Computed values

The (100) surface of Ag2HgGeSe4 in I-42m (8.8 Å film) was studied in HSE06 hybrid DFT, where its ionization potential (IP) equals 6.2 eV.